Simulation summary

formula & symmetry & case & functional & remark & result \\
\hline
Zn$_3$Mg$_6$Sr$_2$ & P31m, #157 & neutral V$_\text{Mg}$ defect (8-fold site), supercell size: 33 atoms & r²SCAN & - & electronic density of states near the Fermi level (within about 0.4 eV) 0.579 states/eV per atom \\
RhCr$_8$(101) & I4/mmm, #139 & 10.8 Å thick & OFR2 & doubtful: it includes the strain energy of another functional's geometry & surface energy per unit area 3.3 J/m^2 \\
Ta$_2$Zr$_4$C$_5$(110) & C2/m, #12 & 9.3 Å thick & r2SCAN+D3(BJ)-ATM & - & electronic density of states near the Fermi level (within about 0.2 eV) 0.470 states/eV per atom \\
PdNi2InSb & P3m1 & neutral Ni-on-Pd antisite, 30-atom cell, from the pure elements & r2SCAN+rVV10 & - & E$_f$ 0.7 eV \\
ordered CuSe$_{0.5}$Te$_{0.5}$ & I$\bar{4}$2d, #122 & - & PET-MAD-S 1.6 (machine-learned potential) & - & formation energy -0.1 eV atom⁻¹ \\
RhFe$_5$ & - & film, in (100) orientation,, thickness ≈ 13 Å, Os substituted for the outermost Fe & HSE06 & - & net magnetization 2.1 μB/atom \\
ordered Ba$_{0.5}$Sr$_{1.5}$Au$_2$Sn & C2, #5 & - & PET-MAD-S 1.6 (machine-learned potential) & - & transverse sound velocity v$_t$ of the polycrystalline aggregate 1.484 km s⁻¹; Θ$_D$ (elastic) 162.8 K \\
Ga$_3$BN$_2$As$_2$ & Cm, #8 & - & vdW-DF-cx & - & electronic density of states near the Fermi level (within about 0.4 eV) 0.060 states/eV per atom \\
NbV2 & P63/mmc & (10-10) surface, 13.1 Å film & HSE06 & - & electronic density of states near the Fermi level (within about 0.2 eV) 0.602 states/eV per atom \\
Al$_3$CuRu$_2$(110) & P4/mmm, #123 & 8.6 Å thick & r²SCAN & - & mean nearest-neighbour (NN) spacing 2.521 Å; film thickness (nucleus to nucleus) 6.553 Å; shortest interatomic contact 2.453 Å \\
SnAg$_2$SrS$_3$Se & P1, #1 & neutral S$_\text{i}$ defect, 32 atoms per supercell, pure elements as reference & PBEsol+D3 & doubtful: it includes the strain energy of another functional's geometry & E$_f$ 0.4 eV \\
In$_5$Co(100) & I4/mcm, #140 & 6.9 Å thick & r²SCAN & - & work function 4.1 eV \\
TaP & I41md & (100) surface, 8.3 Å film & HSE06 & - & work function 4.9 eV \\
CoHgC$_4$N$_4$Se$_4$ & I$\bar{4}$, #82 & B$_\text{C}$ defect, with 25% boron & BLYP+U & doubtful & calculated width of the largest electronic gap close to E$_F$ 1.706 eV \\
Ga$_3$Pd$_2$Sr & P6/mmm, #191 & neutral V$_\text{Sr}$ defect, supercell size: 36 atoms & HSE06 & - & electronic density of states near the Fermi level (within about 0.4 eV) 0.401 states/eV per atom \\
BiSbTe$_2$O$_7$ & C2, #5 & - & GGA-PBEsol & doubtful: two programs disagree under PBEsol & electron effective mass m* 0.97 m0 \\